First-principles data

According to HISS, H_i near the Al2O3/GaN(0001) interface (3.5 Å into GaN from interface 2, N face (000-1) of GaN against Al2O3, bonded to 1 N at charge +1 and to 3 Ga at charge -1) (remark: one site in one model; one charge is only metastable; the H stays a proton, with its electrons on the stack's own atoms; its depth differs with its charge; the same calculation in HSE06 missed its lab check) has a +1/0 CTL relative to the GaN VBM of 4.74 eV.
According to HSE06, interstitial O in monoclinic ZrO2 [P21/c] (charge -1, spin 1/2, about C1 symmetry, nucleus: Zr with 7 O at 2.06 to 2.29 Å, 3.19 Å from the atom with the most spin) (remark: this charge is never the stable one; the sign means little, as η is near 1) has a quadrupole interaction constant eQV_zz/h for zirconium-91 of -21.0 MHz and an EFG asymmetry parameter η of 0.94.
According to ωB97M-V//PBE0-D3(BJ), the gas-phase reaction Sn(NMe2)2 → SnH(NMe2) + MeN=CH2 (remark: not checked against measurements) has a ΔH‡_298K for a single step of 141.3 kJ mol⁻¹, a ΔG‡ (298 K, 1 bar), one step of 139 kJ mol⁻¹, a ΔG‡ (500 K, 1 bar), one step of 138 kJ mol⁻¹ and a ΔG‡ (700 K, 1 bar), one step of 138 kJ mol⁻¹.
According to r2SCAN+rVV10, F-adsorbed W(110) (θ = 28.3 F/nm², initially adsorbate-free surface) (cell area 0.85 nm²) (remark: a rebuilt layer, which a real surface needn't reach; from a provisional projection) has a pre-modification mean ICOHP of the W-W back bonds that survive, at surface W that becomes bonded to 3 added F of -2.60 eV and an ICOHP_avg,after of retained W–W back bonds for surface W coordinated by 3 added F of -2.43 eV.
According to r2SCAN+rVV10, P21/c-phase HfO2 with 6.25% of the cation sites taken by Nb and 3.12% of the anion sites taken by N (cell and ions relaxed to zero stress, single Hf30Nb2O62N2 SQS cell) has a calculated density of 9.964 g/cm^3 and an effective frequency of the polar phonons of 347 1/cm.
According to r2SCAN-D4//ωB97X-D3(BJ), the gas-phase dissociative electron attachment e⁻ + LaHEt2 → LaEt2⁻ (rearranged) + H (remark: not checked against measurements) has a 0 K thermochemical threshold energy of 2.37 eV.
At the harmonic transition-state theory on RPBE//rev-vdW-DF2 level, HN(CH3)2* → N(CH3)2* + H* on Ir(111) shows a log10 k_fwd (s⁻¹) at 200 °C of 3.0, a log10 k_fwd (s⁻¹) at 300 °C of 4.8, a log10 k_fwd (s⁻¹) at 400 °C of 6.1, a common logarithm of the rate constant of the back reaction in s⁻¹ per site, at 300 °C and unit coverages of 8.1 and a log10 of the reaction probability per gas-surface collision at 300 °C of -8.6.
At the r²SCAN level, a free-standing (100) slab, 1.07 nm thick, of copper [Fm-3m, no. 225] (6 ML, T = 300 K, I ∥ [011], atomic-sphere projection) shows a layer-resolved ballistic conductance fraction (layer 1 from the top) of 16.0 %, a layer-resolved ballistic conductance fraction (layer 2 from the top) of 16.7 % and a layer-resolved ballistic conductance fraction (layer 3 from the top) of 17.3 %.
At the r²SCAN level, an O atom (bonded to 2 Ga and 1 Zn at 1.86 to 1.97 Å) in InGaZnO4 (amorphous, low density, 4.75 g/cm³) (pristine, quenched model 1) (remark: such values missed their lab check; a learned potential made the glass) shows a NQCC C_Q for ¹⁷O of 5.03 MHz and an EFG asymmetry parameter η of 0.17.
At the rev-vdW-DF2 level, cyclo[C(C)CHCHC(CC)CHCH]* + O* → cyclo[C(C)CCHC(CC)CHCH]* + OH* on Ru(0001) (remark: the barrier may be too low, as DFT didn't follow the whole path) shows a r(C···H) of the scissile bond in the transition structure of 2.46 angstrom, a length of the forming H-O bond in the transition state of 0.98 angstrom, a magnitude of the imaginary frequency at the transition state in the rigid-slab approximation of 141 1/cm, a net charge on the adsorbate at the saddle point (Bader partitioning) of -2.15 e and a ZPE correction to Ea,fwd of -0.09 eV.
According to PBE0-D3(BJ), the gas-phase reaction LaCl3(NHMe2) → LaCl3 + HNMe2 (remark: not checked against measurements) has a reaction enthalpy for bond cleavage at 298 K of 133.2 kJ mol⁻¹ and a ΔS(298 K, 1 bar) for the reaction of 161 J/(mol K).
According to ωB97M-V//r2SCAN+rVV10, the reaction O-H* + AsH3 → O-AsH2* + H2 on SiO2 (amorphous, dried, strained exposed Si, 1.4 free OH/nm²) (supercell area of 1.45 nm²) (remark: r2SCAN+rVV10 missed its lab check on barriers; one patch of a glass that a learned potential made; the slab has a lower form) has a reaction barrier from the adsorbed state of 2.61 eV and a transition-state energy relative to the separated reactants of 2.25 eV.